Computed values

## Be3MoN3 (space group Cmcm)
PET-OMat-S (machine-learned potential) results
formation energy from the elements: -0.7 eV atom⁻¹

## CH7P7O4 (space group Pc), -1% biaxial strain in the (100) plane
HISS results
computed bandgap: 2.2 eV

## monoclinic AuPd5C2 (space group C2)
BLYP results
mean density of states in a window of roughly ±0.2 eV centred on EF: 0.331 states/eV per atom

## trigonal MoTaSnS6 (space group P3m1), at a pressure of 4.5 GPa
r2SCAN+rVV10 results
unit-cell edge length a: 3.391 Å
unit cell dimension c: 16.69 Å
density: 5.876 g/cc
⟨dNN⟩: 2.464 Å
d_min(S–first shell): 2.433 Å
longest S–X distance (X = first-shell neighbor): 2.494 Å

## tetragonal MnPb2NSb (space group P4/mmm)
PBEsol+SOC results
remark: not the ground state
total magnetic moment per atom: 0.8 μB per atom

## Lu2C (space group R-3m)
GGA-PBEsol results
elastic stiffness c13: 24.05 GPa
elastic stiffness c33: 128.9 GPa
elastic stiffness c44: 19.43 GPa
Poisson's ratio from the Hill-averaged bulk and shear moduli: 0.276
polycrystalline longitudinal sound velocity: 3.545 km s⁻¹
speed of sound (shear waves, polycrystal): 1.971 km s⁻¹

## triclinic SnY2Te4 (space group P-1), ordered, space group P-1
HSE results
density: 5.484 g/cc
⟨dNN⟩: 3.024 Å
unit-cell edge length a: 8.302 Å
unit-cell parameter b: 8.437 Å
unit cell dimension c: 8.888 Å

## V7Mo (space group P4/mmm)
GGA-PBEsol results
V/N: 13 Å3/atom

## tetragonal Pb2TeS (space group P4/mmm)
GGA-PBEsol results
formation energy from the elements: -0.4 eV atom⁻¹

## tetragonal SnFe2Ti (space group P4/mmm)
MACE-MPA-0 (machine-learned potential) results
lowest q = 0 optical phonon frequency ν_opt (minus sign if imaginary): 145.9 cm^-1

## hexagonal LiSrSb (space group P63/mmc)
GGA-PBEsol results
Debye temperature derived from elastic moduli: 281.5 K

## orthorhombic NiTiSi2 (space group Cmcm)
r2SCAN+rVV10 results
mean density of states in a window of roughly ±0.2 eV centred on EF: 0.257 states/eV per atom